Computed values

h-BN [P63/mmc], W on B's site by r²SCAN+rVV10 (remark: the spin is unsure) => local magnetic moment on the W atom in charge state +1, within its PAW sphere 1.53 μB, local magnetic moment on the W atom in charge state 0, within its PAW sphere 0.76 μB, local magnetic moment on the W atom in charge state -2, within its PAW sphere 0.59 μB